1. H/Si(001)-(2×1), H-covered everywhere but the reaction site, reaction Cl* + H* → HCl(g) (recombinative desorption) with one atom from each of two neighbouring top atoms that aren't dimerised (SiH-Cl and GeH-H), 2.36 nm² slab cell: ωB97M-V//r2SCAN+rVV10 with a CCSD(T) cluster correction (remark: r2SCAN+rVV10 missed its lab check on barriers; a lower path may exist) activation barrier 2.26 eV, reverse barrier from the adsorbed products 1.63 eV
2. α-cristobalite SiO2(101) with 4.9 single silanols per nm², etch step (*CH2)2(*O)SiF + HF(g) → (*CH2)(*O)SiF2 + *CH3 (HF breaking the Si-C back bond; CH2 in place of two of the site's O neighbours), 1.63 nm² cell: rev-vdW-DF2//r2SCAN+rVV10 (remark: r2SCAN+rVV10 missed its lab check on barriers) activation barrier relative to the adsorbed state 2.19 eV, ΔE$_{TS}$ (relative to the separated reactants) 1.56 eV, reverse activation energy 2.38 eV